Formula, Symmetry, System, Functional, Remark, Surface energy γ [J m⁻²]
Ag2HgGeTeS3, Cm, (110) surface, r²SCAN+rVV10, -, 0.4
ordered Hf0.5Ti1.5N, Amm2, (031) surface, r²SCAN+rVV10, -, 2.5
HgGeS, Pmmn, (001) surface, r²SCAN+rVV10, -, 0.3
La3Mg2, I4/mmm, (001) surface, r²SCAN+rVV10, -, 0.9
kesterite Cu2MgSnSe4, -, (211) surface, r²SCAN, -, 0.5
Sc6Rh7Al16, Fm-3m, (100) surface, r²SCAN+rVV10, -, 2.0
Ti2FeCoSb2, R3m, (01-12) surface, r²SCAN, -, 1.7
ZrGaGe, I41/amd, (116) surface, r²SCAN, -, 1.3
MgZrBi, P4/nmm, (001) surface, r²SCAN, -, 0.5
LiSc(CN2)2, Pbcn, (001) surface, r²SCAN+rVV10, -, 0.7
GaNb(PO4)2(SO4), Cc, (100) surface, r²SCAN, may be polar, 0.9
GdZn3, Pnma, (021) surface, r²SCAN, -, 1.3
HfFeAl, Cmcm, (010) surface, r²SCAN, -, 2.1
Ca3CuSi2, Pnma, (102) surface, r²SCAN+rVV10, -, 0.9
W4Co2C, Fd-3m, (111) surface, r²SCAN, -, 2.9
Ti3Mn2Rh, P-3m1, (11-22) surface, r²SCAN, -, 2.3
Sr3La(CN2)2F5, P1, (10-1) surface, r²SCAN+rVV10, -, 0.6
La4SnTe3, I4/mmm, (105) surface, r²SCAN+rVV10, -, 0.8
YPdSn, P-62m, (30-32) surface, r²SCAN, -, 1.2
Tl9SmTe6, I4/m, (121) surface, r²SCAN+rVV10, perhaps lowered by a distortion, 0.4
Hf3Co8Ga, R-3m, (0001) surface, r²SCAN, -, 2.2
RuZn8Si7Sb16, I-4, (103) surface, r²SCAN, may be polar, 0.7
EuNi2Sb2, I4/mmm, (105) surface, r²SCAN+rVV10, -, 0.8
HfGeTe4, Cmc21, (010) surface, r²SCAN+D4, -, 0.1
Hf5NiPb3, P63/mcm, "(10-10) surface, spin-restricted", r²SCAN+rVV10, -, 1.4
CaLaFeSnO6, Pc, (10-1) surface, r²SCAN, -, 1.3
CoTa2O6, P42/mnm, (110) surface, r²SCAN, -, 1.0
BeCdGe2As4, I-4, (103) surface, r²SCAN+rVV10, may be polar, 0.9
TiNb2C2, R-3m, (01-18) surface, r²SCAN, -, 2.5
La9In4, I4/m, (310) surface, r²SCAN, -, 0.9
Sr2GdTaO6, P21/c, (010) surface, r²SCAN, -, 1.2
Ni6GeSi, P4/mmm, "(112) surface, no spin", r²SCAN, -, 2.0